CaMoN3 [C2/m] | r2SCAN with spin–orbit coupling (remark: The undoped crystal's own electrons and holes change the coefficient by 10 μV/K or more up to 10¹⁹ per cm³ at 900 K, and the second set's often at heavier doping and lower temperature too. Those values hang on the gap, and on giving electrons and holes the same relaxation time. r2SCAN usually makes a gap too narrow. HSE06 gives these bands a gap of 1.73 eV) | undoped Seebeck coefficient (best conducting, 600 K): 221 μV/K | undoped Seebeck coefficient (best conducting, 900 K): 93 μV/K | undoped Seebeck coefficient (second, 600 K): 33 μV/K | undoped Seebeck coefficient (second, 900 K): 96 μV/K | undoped Seebeck coefficient (third, 600 K): -517 μV/K | undoped Seebeck coefficient (third, 900 K): -292 μV/K
Sr4Bi6O19 [I23] | r2SCAN with spin–orbit coupling (remark: The undoped crystal's own electrons and holes change the coefficient by 10 μV/K or more up to 10¹⁹ per cm³ at 600 K and up to 10²⁰ at 900 K, and the second set's often at heavier doping and lower temperature too. Those values, of which some even have their sign reversed, hang on the gap, and on giving electrons and holes the same relaxation time. r2SCAN usually makes a gap too narrow. HSE06 gives these bands a gap of 1.57 eV; The holes are so heavy that they may hop rather than move in bands, which the calculation assumes) | undoped carriers of each sign (600 K): 2.7e+17 per cm³ | undoped carriers of each sign (900 K): 4.4e+18 per cm³
LaMg4Ga3 [P4/mmm] | r²SCAN | plasma energy: 4.4 eV | root mean square Fermi speed: 0.73 ×10⁶ m/s | coupling weighted logarithmic mean phonon energy: 15 meV | coupling weighted root mean square phonon energy: 20 meV | lambda times mean square phonon energy: 99 meV² | phonon energy below which half of lambda lies: 13 meV
Ag2SiS3 [Cc] | r²SCAN | refractive indices for light polarised (at θ = 78° from z and φ = 180° from x): 2.443 | refractive indices for light polarised (at θ = 12° from z and φ = 0° from x): 2.501 | refractive indices for light polarised (along b): 2.541
hexagonal BaAl2O4 [P6_3], temperature: 300 K | r²SCAN | median speed (heat carriers along the best direction): 1.8 km/s | median lifetime (heat carriers along the best direction): 0.57 ps
Nb6AlTe [Pm-3] | r²SCAN | plasma energy: 2.9 eV | root mean square Fermi speed: 0.20 ×10⁶ m/s | states of both spins at Fermi level: 1.53 per eV per atom | electron phonon coupling lambda: 1.51 | transport electron phonon coupling: 1.55 | phonon energy below which half of the transport coupling lies: 19 meV
BiCuOSe [P4/nmm] | HSE06 with spin–orbit coupling | undoped conductivity over relaxation time (600 K): 0.0091 ×10¹⁸ per Ω m s | undoped conductivity over relaxation time (900 K): 0.18 ×10¹⁸ per Ω m s
NaY3SiS7 [P6_3] | r²SCAN | strongest infrared line: 256 cm-1 | strongest infrared line's intensity: 941 km/mol | total infrared intensity: 5952 km/mol | highest polar longitudinal frequency: 567 cm-1
SrHfF6 [P21/c], electrons | r2SCAN with spin–orbit coupling | Seebeck coefficient at 900 K (doping 1e+18 per cm³): -839 μV/K | Seebeck coefficient at 900 K (doping 1e+19 per cm³): -641 μV/K | Seebeck coefficient at 900 K (doping 1e+20 per cm³): -444 μV/K | Seebeck coefficient at 900 K (doping 1e+21 per cm³): -258 μV/K
Sr2PrSbO6 [P21/c], at 300 K | r²SCAN | frequency below which heat is carried in 100 nm grains (50%): 66 cm-1 | frequency below which heat is carried in 100 nm grains (90%): 245 cm-1
CaYCuSe2S [Cmcm] | r²SCAN | calculated band gap: 1.33 eV
K2Pd(CN)4 [P2_1/c] | r²SCAN | strongest infrared line: 2171 cm-1 | strongest infrared line's intensity: 235 km/mol | total infrared intensity: 1188 km/mol | highest polar longitudinal frequency: 2187 cm-1
AgCu2SbSe4 [I-42m] | r²SCAN | percent change of axes for 1 percent of volume (a): 0.33 | percent change of axes for 1 percent of volume (c): 0.35
BaPdF4 [I4/mcm] | r²SCAN | rms displacement along one axis at 0 K (Ba): 0.040 Å | rms displacement along one axis at 0 K (Pd): 0.039 Å | rms displacement along one axis at 0 K (F): 0.070 Å
YAgSeS [P2_1] | r²SCAN | mean phonon frequency (Ag): 73 cm-1 | mean phonon frequency (Y): 133 cm-1 | mean phonon frequency (Se): 141 cm-1 | mean phonon frequency (S): 221 cm-1
SrAl2SiO3N2 [P2_12_12_1] | r²SCAN | volume: 12.5 Å³/atom